Ba2H7Tc (Cm) | DFT (r2SCAN) (remark: without LO-TO splitting) | highest zone-center phonon: 1953 cm-1
Cd5S4Se (I-4) | DFT (r2SCAN) (remark: without LO-TO splitting) | highest zone-center phonon: 287 cm-1